Simulation summary

According to r2SCAN+rVV10//rev-vdW-DF2, CH2CHCCH adsorbed on the Ru(10-15) surface (remark: the same calculation in rev-vdW-DF2 missed its lab check on binding energies) has a harmonic ΔG_ads at 200 °C, 10 Pa of -3.19 eV, a harmonic ΔG_ads at 300 °C, 10 Pa of -2.89 eV and a harmonic ΔG_ads at 400 °C, 10 Pa of -2.59 eV.

According to LAK ΔSCF on r2SCAN geometries, an O atom (neighbours Zn at 1.88 Å (which has 3 O), Zn at 2.09 Å (4 O), In at 2.13 Å (5 O), In at 2.26 Å (6 O); 2.23 Å from the defect) at an O vacancy (charge +2; the missing O was bonded to 1 Ga and 2 Zn; nearest metals Zn at 1.9 Å, Zn at 2.1 Å, Ga at 2.6 Å, Ga at 3.1 Å and Zn at 3.2 Å) in amorphous In-Ga-Zn oxide (In:Ga:Zn = 1:1:2) (remark: not checked against measurements; a learned potential made the glass; without the cell's charged background, about 0.2 eV higher per unit of positive charge) has a core-electron binding energy shift ΔCEBE of O 1s from the O mean in the defect-free film of 0.03 eV.